First-principles data

crystal  symmetry  system  theory  remark  result
tetragonal Hf4Cu3  I4/mmm  -  r2SCAN  -  mass density 12.32 g/cc; ⟨dNN⟩ 2.742 Å; a 3.205 Å; unit-cell parameter c 23.73 Å; average Hf-site bond length (first coordination sphere) 3.046 Å
tetragonal Zr2TaMn3  P4/mmm  uniaxial strain ε = +0.8% along [001]  r2SCAN  doubtful  spin polarization around the Fermi energy -35.54 %
cubic Y2BiTe  Fd-3m  -  SOGGA  -  density of states within about 0.4 eV of the Fermi energy 0.430 states/eV per atom
rhombohedral Co4ZnGa3  R-3m  -  HSE06  -  volume per atom 11.4 Å³ per atom
cubic KBaSrO6At  F-43m  -  r2SCAN  -  electron band mass 0.55 m₀
Nb2Hf2C3  R3m  -  SG4  -  volume per atom 13.0 Å³ per atom
LiTaF6  P42/mcm  -  HSE06  -  E_f -3.30 eV atom⁻¹
trigonal CsRbCaFeH6  P3m1  -  PET-OMat-S (machine-learned potential)  -  volume per atom 19.2 Å³ per atom
monoclinic MnAu3Ga  P2_1/m  -  SevenNet-0 (machine-learned potential)  -  E_f -0.13 eV atom⁻¹
YScN2  C2/m  -  PBEsol  -  E_f -1.92 eV atom⁻¹
monoclinic SrGe5Te6  C2/m  at the lattice parameters of SrSn5Te6  HSE06  -  calculated direct gap Eg,dir 1.193 eV
Ti2SiN  R-3m  -  HSE06  -  volume per atom 12.3 Å³ per atom
tetragonal La2IrO5  I4/m  -0.8% biaxial strain parallel to (100)  r2SCAN  -  density of states within about 0.4 eV of the Fermi energy 0.591 states/eV per atom; energy relative to the unstrained structure 1.480 meV per atom; average in-plane normal stress (+ tensile, − compressive) -1.952 GPa
sulvanite Cu3NbS4  P-43m  -  MVS  -  electron band mass 1.26 m₀
monoclinic Pb2GeCl6  C2/m  at the lattice parameters of Pb2GeBr6  HSE06  -  calculated direct gap Eg,dir 3.829 eV; directionally averaged hole effective mass (harmonic mean) 1.821 m₀
monoclinic SrLaGa8  C2/m  -  PET-MAD-S 1.6 (machine-learned potential)  -  volume per atom 20.4 Å³ per atom